First-principles data

Task: estimate the optB86b-vdW result for NbRhP [No. 62].
Answer: average DOS within approximately ±0.4 eV of the Fermi level 0.627 states/eV per atom

Task: estimate the HSEsol result for Oᵢ⁰ in CrPd₃ [No. 69] (32 atoms/cell).
Answer: average DOS within approximately ±0.4 eV of the Fermi level 0.618 states/eV per atom, spin polarization near the Fermi level -13.72 %, total magnetization of the cell 1.667 μB and largest single-site spin moment (m_max) 3.611 μB

Q: What does r²SCAN give for a neutral Al vacancy in TiTa5Al2C4 [P-3m1] (48-atom cell)?
A: The average DOS within approximately ±0.4 eV of the Fermi level is 0.312 states/eV per atom.

Q: What does PBEsol give for BaPdCuSi [No. 160]?
A: The average DOS within approximately ±0.4 eV of the Fermi level is 0.480 states/eV per atom.

Task: estimate the HISS result for Ge substituting for C in LaCo3CuC [P6/mmm] (1 in 6).
Answer: average DOS within approximately ±0.4 eV of the Fermi level 0.334 states/eV per atom

Q: What does PBEsol give for a neutral Au-on-Ir antisite in ScIrAu2 [P4/mmm] (32-atom cell)?
A: The average DOS within approximately ±0.4 eV of the Fermi level is 0.302 states/eV per atom.

Q: What does r²SCAN+SOC give for Bi_Ti in A15 Ti₃Pt (1 out of 24)?
A: The average DOS within approximately ±0.4 eV of the Fermi level is 1.076 states/eV per atom.

Q: What does r²SCAN+SOC give for Ta substituting for W (next to 9 Al and 3 Cu) in W2AgCuAl8 [P312] (1 in 6)?
A: The average DOS within approximately ±0.4 eV of the Fermi level is 0.475 states/eV per atom.

Task: estimate the HSE06 result for ScCoCuSn [No. 216].
Answer: average DOS within approximately ±0.4 eV of the Fermi level 0.545 states/eV per atom

Q: What does HSE06 give for Zn_Al (3-fold site) in LaRhAl₅ [No. 123] (1 out of 20)?
A: The average DOS within approximately ±0.4 eV of the Fermi level is 0.236 states/eV per atom.

Task: estimate the PBEsol result for Pt₅AlSi [No. 123].
Answer: average DOS within approximately ±0.4 eV of the Fermi level 0.441 states/eV per atom

Q: What does optB88-vdW give for Ir_Ru⁰ in TiRuIrSn [No. 119] (32 atoms/cell)?
A: The average DOS within approximately ±0.4 eV of the Fermi level is 0.380 states/eV per atom.

Task: estimate the PBEsol result for UN [Fm-3m].
Answer: average DOS within approximately ±0.4 eV of the Fermi level 1.786 states/eV per atom, spin polarization near the Fermi level 50.30 %, GH 70.13 GPa, polycrystalline Young's modulus (Hill) 191.6 GPa, c11 441.9 GPa and c12 136.2 GPa
Experimentally, UN (Fm-3m) has a shear modulus of 101 GPa (NaCl type) and a Young's modulus of 261.84 GPa (293 K).

Q: What does rSCAN give for Hg_Au in AuNiSb [No. 216] (1 out of 8)?
A: The average DOS within approximately ±0.4 eV of the Fermi level is 0.521 states/eV per atom.

Q: What does BEEF-vdW give for Sb substituting for Se in Hf2TaS4Se2 [P-1] (1 in 8)?
A: The average DOS within approximately ±0.4 eV of the Fermi level is 0.295 states/eV per atom.

Task: estimate the PBEsol result for La_Lu in Lu₃TlC [No. 221] (1 out of 24).
Answer: average DOS within approximately ±0.4 eV of the Fermi level 0.301 states/eV per atom